Computed values

Formula & Case & Theory & Shortest adsorbate-surface Cl(ads)···S(surf) contact (non-bonded) [Å] \\
\hline
SiMe3Cl adsorbed on a free monolayer of MoS2 & molecular adsorption, coverage 0.72 nm⁻² & r²SCAN+rVV10 & 3.63 \\